Calculated properties

| Crystal | Space group | System | Functional | Result |
|---|---|---|---|---|
| CaO2 | C2/c | gap: G0W0 | the Bethe-Salpeter equation (on r2SCAN's bands) | binding energy of the lowest singlet exciton by the Bethe-Salpeter equation 1.942 eV; height of the first bright exciton above the lowest singlet 1341 meV; separation of the lowest singlet from the first that isn't dark 0.000 meV; total oscillator strength of the first bright exciton 0.24 per nm³; best-polarised oscillator strength of the first bright exciton 0.7 per nm³; height of the lowest singlet exciton above the lowest triplet 1100.9 meV |
| Na₇Ge₃Se₇ | P1̄, #2 | - | the Bethe-Salpeter equation (on r2SCAN's bands) | binding energy of the lowest singlet exciton by the Bethe-Salpeter equation 0.260 eV; height of the first bright exciton above the lowest singlet 0.000 meV; separation of the lowest singlet from the first that isn't dark 0.000 meV |